First-principles data

[DFT-r2SCAN] Mg6Rh5Sn (space group Immm, no. 71): heat of formation = -0.5 eV atom⁻¹
[r2SCAN+rVV10] KNaB2Cl8 (space group R-3, no. 148): splitting of the top two valence bands = 0.00 eV
[DFT-r2SCAN] HfZrCTe (space group P6_3mc, no. 186): volume-normalized absorption cross section of a small nanosphere in water (400–700 nm) = 18 μm²/μm³, volume-normalized absorption cross section of a small nanosphere in water (700–1350 nm) = 5.9 μm²/μm³
[DFT-r2SCAN] BaZn2InSn (space group P4/nmm, no. 129): heat of formation = -0.5 eV atom⁻¹
[DFT-r2SCAN] Ag4GeO5 (space group I4, no. 79): average Bader volume per Ag atom = 16.1 Å^3, average Bader volume per Ge atom = 7.3 Å^3, average Bader volume per O atom = 11.6 Å^3
[DFT-r2SCAN] Ca3AlN3 (space group Cmce): computed band gap = 2.5 eV
[DFT-r2SCAN] K2Na2Nd4Nb2O13 (space group C2/c): K_0 = 89 GPa
[DFT-r2SCAN] PtInF6 (space group P-1, no. 2): electron effective mass at 18° from the normal to the ab plane = 1.4 m0, electron m* at 16° relative to the a axis = 2.6 m0, electron effective mass at 22° from the normal to the ac plane = 3.5 m0